Computed values

According to HSE06 with spin-orbit coupling where it matters, at 300 K, Zn$_2$OS (I-42d) has a density-of-states mass of the holes in HSE06 of 1.78 mₑ.

According to HSE06 with spin-orbit coupling where it matters, at 300 K, TiSn$_4$O$_{10}$ (P-1) has a density-of-states mass of the holes in HSE06 of 1.60 mₑ.

According to HSE06 with spin-orbit coupling where it matters, at 300 K, K$_2$CdSnO$_4$ (C2) has a density-of-states mass of the holes in HSE06 of 2.84 mₑ.

According to HSE06 with spin-orbit coupling where it matters, at 300 K, SrMgGe (Pnma) has a density-of-states mass of the holes in HSE06 of 0.48 mₑ.